Formula	Space group	Case	Functional	Remark	Result	measured
CaGe	-	(001)-oriented film, about 8 Å thick, with Gd for the outermost Ca	DFT-PBE	-	largest spin moment on one atom 7.384 μB	-
CsCl-type AlNi	-	-	DFT (LDA)	-	density of states within about 0.2 eV of the Fermi level 0.419 states/eV per atom; mean Fermi velocity 7.352 10⁵ m/s	-
rutile-type zirconium oxide	-	fluorine substituting for oxygen (F_O), under +1% of biaxial strain in the (001) plane, 25% F	DFT-PBEsol	-	lattice constant a 4.902 Å; mean distance from the doped site to its 3 nearest neighbours 2.207 Å; change in volume per atom 1.387 %	-
rock-salt HfN	Fm-3m	(001) surface, 13.5 Å film	DFT-PBEsol	-	work function 2.33 eV	HfN (Fm-3m): work function 3.7 eV
CaF2-type cobalt disilicide	-	(110)-oriented surface, 7.5 Å film	PW91	-	work function 4.99 eV	CoSi2 (Fm-3m): work function 4.62 eV (polycrystal)
MgZnAl4O8	F-43m	-	DFT-PBE	doubtful: it includes the strain energy of another functional's geometry	formation energy -2.79 eV/atom	-
In2AsBi	-	selenium substituting for arsenic (Se_As) in a sheet, 25% Se	DFT-r2SCAN	doubtful	work function 4.23 eV	-
VRuN	I-4m2	(100)-oriented surface, 8.1 Å film	DFT-r2SCAN	-	calculated band gap 0.00 eV	-
CdGeSe2	R3m	nanosheet, 1 layer	DFT (LDA)	doubtful	electron affinity 5.79 eV	-
B2 CoFe	Pm-3m	-	DFT-PBEsol	-	largest spin moment on one atom 2.721 μB	ordered moment 2.8 μB (for Fe, ordered alloy, approximate, neutron diffraction and magnetization)
SrCaPBr	P4/mmm	(110)-oriented surface, 12.3 Å film	DFT-PBE	doubtful: it includes the strain energy of another functional's geometry	surface energy 0.26 J/m2	-
GaAl3Sb4	R3m	(11-20)-oriented surface, 4.4 Å film	DFT (LDA)	-	electron affinity 3.71 eV	-
MoN	P63/mmc	Sn substituting for Mo (site 2 of 2), 25% Sn	DFT (LDA)	-	density of states within about 0.4 eV of the Fermi level 0.307 states/eV per atom	-
SrCo2As2	I4/mmm	(101)-oriented surface, 11.1 Å film	optB88-vdW	doubtful: it includes the strain energy of another functional's geometry	surface energy 1.21 J/m2	-
MnFe6Co	Amm2	-	DFT-r2SCAN	-	density of states within about 0.4 eV of the Fermi level 0.782 states/eV per atom; spin polarisation near the Fermi level 3.24 %; largest spin moment on one atom 2.697 μB	-
hexagonal molybdenum ditelluride	-	nanosheet, 2 layers	r2SCAN+rVV10	-	cleavage energy 0.38 J/m2	-